{"compound": "interstitial O near the interface of amorphous HfO2 on amorphous In2O3", "system": "6.8 Å into the amorphous In2O3 from interface 1, bonded to 1 In + 2 O at charge +2, bonded to 4 In at charge -2", "method": "TASK", "remark": "one site in one model; the glass itself may hold the carrier; includes a wider rearrangement of the stack; the defect moves or rebonds away from this site; its depth differs with its charge; the same calculation in HSE06 missed its lab check", "E(0/-2) − EV, with EV of amorphous In2O3 [eV]": 1.25}